Simulation summary

formula & symmetry & system & functional & result & measured \\
\hline
orthorhombic La$_2$O$_6$PdSi & Pmma & - & r²SCAN & density 6.35 g/cm³; energy above competing phases 182 meV/atom; cohesive energy 6.19 eV/atom; states at Fermi level 0.16 per eV per atom & - \\
orthorhombic N$_4$Sr$_2$TiZn$_2$ & Ccce & - & r²SCAN & density 5.41 g/cm³; energy above competing phases 87 meV/atom; cohesive energy 4.24 eV/atom & - \\
cubic CaZrF6 & Fm-3m & - & r²SCAN & density 2.62 g/cm³; energy above competing phases 38 meV/atom; cohesive energy 5.74 eV/atom & - \\
triclinic B$_2$Co$_3$ & P$\bar{1}$ & - & r²SCAN & density 8.00 g/cm³; energy above competing phases 35 meV/atom; cohesive energy 5.51 eV/atom; states at Fermi level 0.45 per eV per atom & - \\
hexagonal InN$_5$Zr$_3$ & P6$_3$/mmc & - & r²SCAN & density 6.80 g/cm³; energy above competing phases 263 meV/atom; cohesive energy 5.99 eV/atom & - \\
BaCaPd2O5 & P21 & - & r²SCAN & density 5.80 g/cm³; energy above competing phases 103 meV/atom; cohesive energy 4.64 eV/atom & - \\
tetragonal AuF$_6$Li$_2$ & P4$_2$/mnm & - & r²SCAN & density 5.21 g/cm³; energy above competing phases 44 meV/atom; cohesive energy 3.34 eV/atom & - \\
NdFeTe3 & Pnma & - & r2SCAN+rVV10 & density 7.27 g/cm³; energy above competing phases 96 meV/atom; states at Fermi level 0.31 per eV per atom & - \\
trigonal Sc$_2$Te$_5$V & P$\bar{3}$m1 & - & r2SCAN+rVV10 & density 5.69 g/cm³; energy above competing phases 81 meV/atom; cohesive energy 4.26 eV/atom; states at Fermi level 0.31 per eV per atom & - \\
tetragonal GeMn$_2$Ni & I4/mmm & - & r²SCAN & density 7.60 g/cm³; energy above competing phases 71 meV/atom; cohesive energy 3.94 eV/atom; states at Fermi level 0.48 per eV per atom & - \\
cubic Ni$_2$Pd$_3$ & P4$_1$32 & - & r²SCAN & density 10.86 g/cm³; energy above competing phases 56 meV/atom; cohesive energy 4.28 eV/atom; states at Fermi level 1.60 per eV per atom & - \\
CaLa2ZrSe6 & P21/c & - & r²SCAN & density 5.48 g/cm³; energy above competing phases 43 meV/atom; cohesive energy 5.17 eV/atom & - \\
monoclinic AgO$_5$V$_2$ & P2$_1$/c & - & r2SCAN+U & density 4.86 g/cm³; energy above competing phases 5 meV/atom & - \\
tetragonal HNb$_{12}$Sb$_4$ & P$\bar{4}$m2 & - & r²SCAN & density 8.96 g/cm³; cohesive energy 5.64 eV/atom; states at Fermi level 0.266 per eV per atom & - \\
monoclinic AlF$_4$SSm & P2$_1$/c & - & r2SCAN+rVV10 & density 4.55 g/cm³; energy above competing phases 73 meV/atom & - \\
orthorhombic GeRh$_2$Sn$_6$ & Pmmn & - & r²SCAN & density 7.86 g/cm³; energy above competing phases 50 meV/atom; cohesive energy 4.04 eV/atom; states at Fermi level 0.36 per eV per atom & - \\
orthorhombic La$_2$NiS$_5$Zn & Pnma & - & r2SCAN+rVV10 & density 5.05 g/cm³; energy above competing phases 56 meV/atom; cohesive energy 5.06 eV/atom & - \\
BiRuTcO6 & P-31c & - & r²SCAN & density 7.23 g/cm³; energy above competing phases 46 meV/atom; cohesive energy 4.90 eV/atom & - \\
Mg5SiP2 & R-3m & - & r²SCAN & density 2.19 g/cm³; energy above competing phases 54 meV/atom; cohesive energy 3.04 eV/atom & - \\
rhombohedral BrOSc & R$\bar{3}$m & - & r2SCAN+D4 & density 4.37 g/cm³; energy above competing phases 12 meV/atom & - \\
trigonal B$_6$ClF$_2$Mg$_2$NO$_{12}$ & P3 & no spin & r2SCAN+U+rVV10 & density 2.58 g/cm³ & - \\
copper metaborate B$_2$CuO$_4$ & - & - & r2SCAN+U+rVV10 & density 4.03 g/cm³; energy above competing phases -41 meV/atom & density = 3.859 g/cm³ (tetragonal) \\
triclinic Au$_2$MoS$_6$Sn & P1 & - & r2SCAN+rVV10 & density 6.01 g/cm³; energy above competing phases 62 meV/atom; cohesive energy 3.98 eV/atom & - \\
cubic Mn$_3$Si & Pm$\bar{3}$m & - & r²SCAN & density 6.51 g/cm³; energy above competing phases 51 meV/atom; cohesive energy 3.82 eV/atom; states at Fermi level 0.45 per eV per atom & Mn3Si (β): density = 6.6 g/cm³ (high-temperature form) \\